PBEsol on HSE06 geometries predicts that a pair made of a Zr dopant on a Hf site and a Nb dopant on a Hf site (Zr_Hf–Nb_Hf) in monoclinic hafnium dioxide (P21/c) (charge -1, spin 1, about C1 symmetry, nucleus: Hf with 7 O at 2.04 to 2.26 Å, 3.41 Å from the atom with the most spin) (remark: hardly checked against measurements for such a metal; the isotropic part lacks core polarization) has an isotropic hyperfine coupling constant of ¹⁷⁷Hf of 6.85 MHz and a ¹⁷⁷Hf dipolar HFC A_dip (A∥ = A_iso + 2A_dip) of -0.13 MHz.